First-principles data

compound  symmetry  method  bulk modulus [GPa]
RhZr2Mg  No. 99  HSE06  98
CuRh2Ge  No. 225  PET-OMAD-S (machine-learned potential)  208